We ran PET-OMat-S (machine-learned potential) on Al₂CoMn₂NiSi₂ [P4̄m2] and found that its energy of mixing from MnCoAlSi and MnNiAlSi in the F-43m structure is -11.33 meV/atom.